{"formula": "free-standing rutile (P42/mnm) TiO2(110) slab with 4 cation layers", "case": "2×1 slab, coverage of 5 H2O per 38 Å² on each face", "xc": "one-shot HSE06 on r2SCAN+rVV10 orbitals and geometries", "remark": "not checked against measurements; these methods wrongly put other TiO2 phases below rutile", "energy relative to the bulk rutile (P42/mnm) phase and free H2O at 0 K [meV per cation]": -215.2}